* gas-phase protolysis MoO2Cl2 + (CH3)2NNH2 → MoO2(CH3N(CH3)NH)Cl + HCl: r2SCAN-D4//ωB97X-D3(BJ) (remark: the same calculation in ωB97M-V missed its lab check on transition metals' reaction enthalpies) reaction enthalpy at 298 K 1.8 kJ/mol
* gas-phase oxidative addition RhCp + NH3 → RhH(NH2)Cp: CCSD(T)//ωB97X-D3(BJ) (remark: the same calculation in ωB97M-V missed its lab check on transition metals' reaction enthalpies) reaction enthalpy at 298 K -146.0 kJ/mol